DFT results

NaBr(100) deposited on Ca₄Bi₂O(001) by r²SCAN+rVV10 with HSE06 band edges -> hole barrier from NaBr into Ca₄Bi₂O -4.04 eV, electron barrier from Ca₄Bi₂O into NaBr 0.370 eV
P-4m2 AlInP2(112) [zincblende (110)] on P63/mmc WSe2(0001) by r²SCAN+rVV10 with HSE06 band edges -> hole barrier from AlInP₂ into WSe₂ -0.674 eV, electron barrier from WSe₂ into AlInP₂ 0.0977 eV
Li₂Se(111) deposited on hexagonal MoTe₂(0001) by r²SCAN+rVV10 with HSE06 band edges -> hole barrier from Li₂Se into MoTe₂ 0.293 eV, electron barrier from MoTe₂ into Li₂Se 2.76 eV
Sr₄P₂O(001) deposited on InSb(110) by r²SCAN+rVV10 with HSE06 band edges -> hole barrier from Sr₄P₂O into InSb -0.525 eV
ZrSe₂(0001) deposited on HfSiO₄(100) by r²SCAN+rVV10 with HSE06 band edges -> hole barrier from ZrSe₂ into HfSiO₄ 3.13 eV, electron barrier from HfSiO₄ into ZrSe₂ -3.32 eV
LiBr(100) deposited on BaSnO₃(100) by r²SCAN+rVV10 with HSE06 band edges -> hole barrier from LiBr into BaSnO₃ 0.901 eV, electron barrier from BaSnO₃ into LiBr 4.45 eV
I4/mmm Sr4P2O(001) on P42/mmc PtS(101) by r²SCAN+rVV10 with HSE06 band edges -> hole barrier from Sr₄P₂O into PtS -0.274 eV, electron barrier from PtS into Sr₄P₂O 0.0651 eV
PbS(100) deposited on LaSF(001), fit 2 by r²SCAN+rVV10 with HSE06 band edges -> hole barrier from PbS into LaSF 2.11 eV, electron barrier from LaSF into PbS 0.200 eV
Cmc21 ZrGeTe4(010) on P-4m2 AlInP2(100) [zincblende (110)], fit 3 by r²SCAN+rVV10 with HSE06 band edges -> hole barrier from ZrGeTe₄ into AlInP₂ 1.16 eV, electron barrier from AlInP₂ into ZrGeTe₄ -0.393 eV
I-42d ZnGeAs2(110) on Pm-3m SrTiO3(110) by r²SCAN+rVV10 with HSE06 band edges -> hole barrier from ZnGeAs₂ into SrTiO₃ 3.22 eV, electron barrier from SrTiO₃ into ZnGeAs₂ 0.907 eV
AlInAs₂(001) [zincblende (100)] deposited on GaTe(201̄) by r²SCAN+rVV10 with HSE06 band edges -> hole barrier from AlInAs₂ into GaTe 0.342 eV, electron barrier from GaTe into AlInAs₂ 0.0901 eV
Mg₄Ta₂O₉(0001) deposited on InSb(111)A by r²SCAN+rVV10 with HSE06 band edges -> hole barrier from Mg₄Ta₂O₉ into InSb -4.14 eV, electron barrier from InSb into Mg₄Ta₂O₉ 1.65 eV
InSb(110) deposited on InOF(011) by r²SCAN+rVV10 with HSE06 band edges -> hole barrier from InSb into InOF 3.05 eV
Th₃N₄(0001) deposited on CdTe(110) by r²SCAN+rVV10 with HSE06 band edges -> hole barrier from Th₃N₄ into CdTe 0.454 eV, electron barrier from CdTe into Th₃N₄ 1.40 eV
rhombohedral MoS₂(0001) deposited on AlGaN₂(100) [wurtzite (11-20)] by r²SCAN+rVV10 with HSE06 band edges -> hole barrier from MoS₂ into AlGaN₂ 0.902 eV, electron barrier from AlGaN₂ into MoS₂ -2.08 eV
SnSe(010) (Cmcm) deposited on BiOF(001) by r²SCAN+rVV10 with HSE06 band edges -> hole barrier from SnSe into BiOF 3.09 eV, electron barrier from BiOF into SnSe -0.625 eV
TlSe(110) deposited on Si(100) by r²SCAN+rVV10 with HSE06 band edges -> hole barrier from TlSe into Si 0.351 eV, electron barrier from Si into TlSe -0.242 eV
Fm-3m NaCl(100) on F-43m Li2AgSb(110) by r²SCAN+rVV10 with HSE06 band edges -> hole barrier from NaCl into Li₂AgSb -4.92 eV, electron barrier from Li₂AgSb into NaCl 1.10 eV
AlGaN₂(010) [wurtzite (10-10)] deposited on KAlF₄(001) by r²SCAN+rVV10 with HSE06 band edges -> hole barrier from AlGaN₂ into KAlF₄ 1.96 eV, electron barrier from KAlF₄ into AlGaN₂ -3.35 eV
hexagonal BN(0001) deposited on Si(111), fit 2 by r²SCAN+rVV10 with HSE06 band edges -> hole barrier from BN into Si -1.91 eV, electron barrier from Si into BN 2.49 eV
Sr₃P₂O₈(0001) deposited on rhombohedral Al₂O₃(0001) by r²SCAN+rVV10 with HSE06 band edges -> hole barrier from Sr₃P₂O₈ into Al₂O₃ 0.301 eV, electron barrier from Al₂O₃ into Sr₃P₂O₈ -0.360 eV
I-42d MgSiAs2(001) on Fm-3m SrO(100) by r²SCAN+rVV10 with HSE06 band edges -> hole barrier from MgSiAs₂ into SrO 1.07 eV, electron barrier from SrO into MgSiAs₂ -1.95 eV
LaOF(001) deposited on ZnRh₂O₄(100) by r²SCAN+rVV10 with HSE06 band edges -> hole barrier from LaOF into ZnRh₂O₄ -0.842 eV, electron barrier from ZnRh₂O₄ into LaOF 2.62 eV
P63mc ZnS(10-10) [4H polytype] on Pnma SrV2O6(100) by r²SCAN+rVV10 with HSE06 band edges -> hole barrier from ZnS into SrV₂O₆ 3.06 eV, electron barrier from SrV₂O₆ into ZnS 2.30 eV